| compound | symmetry | system | theory | remark | lowest plasmon energy (best-conducting or mean polarization) [eV] |
|---|---|---|---|---|---|
| BaLa2O2 | I4/mmm | wavelength: 555, thickness: 200 | PBEsol, for the best-conducting or the mean polarisation | above a zero of ε1 at 0.78 eV that is too damped to count | 10.38 |